Calculated properties

formula & symmetry & functional & remark & mixing enthalpy with respect to C2/m HSbS$_{2}$ and C2/m HBiS$_{2}$ [meV atom⁻¹] \\
\hline
H$_{2}$BiSbS$_{4}$ & Cm & LDA & doubtful: it includes the strain energy of another functional's geometry & 10.86 \\